the reaction HCOOH* → HCOO* + H* on Mo(110) precovered with 6.2 O per nm², 1.12 nm² cell; rev-vdW-DF2 (remark: this method missed its lab check on clean surfaces' barriers; the barrier may be too high, as the path starts above the reactants' lowest state; any barrier to entering the layer is left out); energy of the activated complex relative to the reactant in the gas phase -0.67 eV
a-InGaZnO4 model prepared by cooling at 270 K/ps, O atom (bonded to 2 In and 1 Zn; 3.50 Å from the defect) at an O vacancy (charge +2; the missing O was bonded to 1 In, 2 Ga and 1 Zn; nearest metals Ga at 2.1 Å, In at 2.2 Å, Ga at 2.3 Å, Zn at 2.4 Å and Ga at 3.6 Å); HSE06 on r2SCAN geometries (remark: such values missed their lab check; a learned potential made the glass); C_Q(¹⁷O) 5.70 MHz
HBr on O-precovered Ru(0001) (quarter monolayer, hcp hollows, 2×2 periodicity), molecularly adsorbed at 0.99 per nm²; r2SCAN+rVV10 (remark: at best metastable, as a reacted form is lower in r2SCAN+rVV10); surface preparation energy (distortion to the adsorption geometry) 0.04 eV; ΔE_def of the adsorbate 0.02 eV; interaction energy of adsorbate and substrate frozen in their adsorbed geometries -0.90 eV; change in nonlocal dispersion energy on adsorption -0.26 eV; zero-point vibrational energy difference upon adsorption 0.04 eV; highest harmonic vibrational frequency of the adsorbate 2251 cm⁻¹
dehydrated amorphous SiO2 surface exposing strained silicon atoms and bearing 1.4 free OH groups per square nanometer, surface O atom (bonded to 2 Si, and to Al of the adsorbate; 0.8 Å below the adsorbate-free surface's top heavy atom) beside reacted AlCl3 (split into AlCl2 (on O) and Cl (on Si)), 0.69 nm⁻² coverage; PBEsol ΔSCF on r2SCAN+rVV10 geometries (remark: its lab check passed, but had no case like this; one small patch, and a learned potential made the glass; the surface is metastable, as it has a lower form; other products may be lower); oxygen 1s ionisation energy referred to the adsorbate-free surface's vacuum level after calibration against a single measured line 539.15 eV; O 1s relative binding energy (substrate line set to zero) 0.97 eV
6-atom Mo cluster on hydroxylated monoclinic HfO2(-111), with 2.3 terminal OH and 2.3 bridging OH per nm², putative global minimum, unreacted with the surface; GGA-PBEsol (remark: the same calculation in r2SCAN+rVV10 missed its lab check; rests on an intact structure that is metastable against reacting with the surface; a cluster reacted with the surface in this method; the flat form isn't level); average adatom–adatom binding energy per atom of the cluster, isolated-adatom reference (positive = attractive) 2.70 eV; dissociation energy for loss of one atom as an isolated adatom 3.88 eV; excess energy per atom relative to the bulk metal 2.43 eV; binding energy per atom relative to free atoms (positive = bound) 4.69 eV; ΔE of fission into supported clusters of size 4 and 2 3.86 eV; ΔE of fission into supported clusters of size 3 and 3 4.70 eV
gas-phase ion-pair formation e⁻ + c-C4H2F6 → C4HF6⁺ (SMILES FC1(F)[CH]C(F)(F)C1(F)F) (rearranged) + H⁻ + e⁻, parent molecule: 1,1,2,2,3,3-hexafluorocyclobutane; r2SCAN-D4//ωB97X-D3(BJ) (remark: not checked against measurements); reaction threshold energy from thermochemistry at 0 K 11.78 eV
diamond cubic Si, vanadium interstitial, spin-polarized, total moment 4 μB at charge state +1 and 5 μB at charge state 0; HSE (remark: the spin is unsure; this level is far from its measurements; such energies were too low in their lab check); vertical transition energy for radiative electron capture, initial charge state +1 0.13 eV; vertical absorption energy for exciting an electron from the defect at charge 0 to the conduction band 0.19 eV; E_em^vert (h⁺ capture, initial q = 0) 0.95 eV; optical ionization energy (vertical) for hole detrapping from charge +1 1.01 eV